Calculated properties

1. AsTaO4 [Cmmm]: LDA effective mass of electrons 0.32 m₀